Simulation summary

first transition state in the aqueous cleavage of the Si-O bond of Si(CH2OH)(OH)2-OSiH3 (a cluster model of a low-k film or a silane's monolayer) by water, 3 further explicit waters, in pure water, associative path; at this point: Si-O forms and 2 H transfers by ωB97M-V/SMD//B3LYP-D4 -> Si-O Wiberg bond order (bond to the leaving group) 0.52, intrinsic atomic orbital charge on the central Si 1.75 e, intrinsic atomic orbital charge on the leaving O -1.03 e, Si-O Wiberg bond order (forming bond) 0.51
the intermediate in the aqueous cleavage of the Si-O bond of Si(OH)2F-OSiH3 (a cluster model of SiO2) by H3PO4, 4 further explicit waters, etchant at 1 mol/L, associative path; at this point: adduct by ωB97M-V/SMD//B3LYP-D4 -> Si-O Wiberg bond order (bond to the leaving group) 0.69, intrinsic atomic orbital charge on the central Si 1.92 e, intrinsic atomic orbital charge on the leaving O -1.02 e
the intermediate in the aqueous cleavage of the Si-O bond of Si(CH=CH2)(CH3)2-OSiH3 (a cluster model of a silylated oxide or low-k film) by water (helped by H3PO4), 3 further explicit waters, etchant at 1 mol/L, associative path; at this point: adduct by ωB97M-V/SMD//B3LYP-D4 -> Si-O Wiberg bond order (bond to the leaving group) 0.31, intrinsic atomic orbital charge on the central Si 1.48 e, intrinsic atomic orbital charge on the leaving O -0.85 e
first transition state in the aqueous cleavage of the Si-O bond of Si(CH3)(OH)2-OSi(OH)3 (a cluster model of a low-k organosilicate) by H3PO4 with H3O⁺, 3 further explicit waters, etchant at 1 mol/L, its parts already together, associative path; at this point: Si-O forms and H transfer by ωB97M-V/SMD//B3LYP-D4 -> Si-O Wiberg bond order (bond to the leaving group) 0.72, intrinsic atomic orbital charge on the central Si 1.81 e, intrinsic atomic orbital charge on the leaving O -1.01 e, Si-O Wiberg bond order (forming bond) 0.20
second transition state in the aqueous cleavage of the Si-O bond of Si(CH3)(OH)2-OSiH3 (a cluster model of a low-k organosilicate) by F⁻, no further explicit waters, etchant at 1 mol/L, associative path; at this point: Si-O breaks by ωB97M-V/SMD//B3LYP-D4 -> Si-O Wiberg bond order (bond to the leaving group) 0.16, intrinsic atomic orbital charge on the central Si 1.87 e, intrinsic atomic orbital charge on the leaving O -1.12 e
the first transition state in the aqueous cleavage of the Si-O bond of SiF3-OTi(OH)3 (a cluster model of a silicate of Ti) by OH⁻, 3 further explicit waters, etchant at 1 mol/L, associative path; at this point: Si-O forms and H transfer by ωB97M-V/SMD//B3LYP-D4 -> Si-O Wiberg bond order (bond to the leaving group) 0.77, intrinsic atomic orbital charge on the central Si 2.01 e, intrinsic atomic orbital charge on the leaving O -0.95 e, Si-O Wiberg bond order (forming bond) 0.42